ordered CoSn₀.₂₅Si₁.₇₅ [P4̄3m, No. 215] | GFN1-xTB (tight binding) | incompressibility: 178 GPa